Computed values

Compound  Symmetry  Method  Result
cubic MoO₇P₂  Pa3̄  r2SCAN+U  electron effective mass 3.50 electron masses
orthorhombic Ag₂MnZn₄  Cmmm  r2SCAN  density 8.26 g/cm³
monoclinic Br₄In₂Pb  C2/m  r2SCAN+rVV10 shifted to the HSE06 gap  calculated onset above band gap 0.10 eV; onset of direct absorption at 10 per μm 2.86 eV; direct absorption at 589 nm 2.4 per μm; efficiency of an ideal solar cell 0.5 μm thick by direct absorption 27.7 %
orthorhombic MoF₅ (molybdenum(V) fluoride)  Pbcm  r2SCAN+U+rVV10  electrons per atom (filled shells, Mo 4d) 3.1; band centre from the valence band top (filled shells, Mo 4d) -5.35 eV; electrons per atom (filled shells, F 2p) 5.4; band centre from the valence band top (filled shells, F 2p) -4.39 eV
Fe14GaSi  P4/mmm  r2SCAN  electrons per atom (filled shells, Fe 3d) 6.8; band centre from the Fermi level (filled shells, Fe 3d) -2.65 eV; electrons per atom (filled shells, Ga 4s) 1.3; band centre from the Fermi level (filled shells, Ga 4s) -7.76 eV; electrons per atom (filled shells, Ga 4p) 2.8; band centre from the Fermi level (filled shells, Ga 4p) -4.16 eV
tetragonal NaCa₂C₃H  P4/mbm  r2SCAN  mean Bader basin volume (Na) 7.8 Å³; mean Bader basin volume (Ca) 13.2 Å³; mean Bader basin volume (C) 15.9 Å³; mean Bader basin volume (H) 10.7 Å³
C20H24F6N6O2Si  P-1  r2SCAN+rVV10  electron effective mass 4.50 electron masses
TaRuRhPd  Pmmm  r2SCAN  electrons per atom (filled shells, Pd 4d) 9.1; band centre from the Fermi level (filled shells, Pd 4d) -4.01 eV